Calculated properties

- orthorhombic TaZr2TiN4 (space group #25): DFT-r2SCAN theoretical density 8.770 g/cm3, average nearest-neighbor distance 2.189 angstrom, lattice parameter a 3.145 angstrom, b 4.468 angstrom, c 6.297 angstrom, avg. NN distance at the Ta site (6 neighbors) 2.205 angstrom